V_Ga near the interface of Si3N4 on polar Al0.25Ga0.75N surfaces, 0.7 Å into the Al0.25Ga0.75N from interface 1, the metal face, (0001), of Al0.25Ga0.75N against Si3N4, at a site bonded to 4 N; HSE06 hybrid DFT (remark: one site in one model; a metastable level; includes a wider rearrangement of the stack; this method missed its lab check; includes rebonding); E_T,vert(+1→0) − E_V(Al0.25Ga0.75N): 3.78 eV; lattice relaxation energy following the vertical +1 → 0 transition: 1.06 eV; E_T,vert(0→+1) − E_V(Al0.25Ga0.75N): 0.43 eV; lattice relaxation energy following the vertical 0 → +1 transition: 2.29 eV; ΔQ between the relaxed geometries of charge states +1 and 0: 12.9 amu^½ Å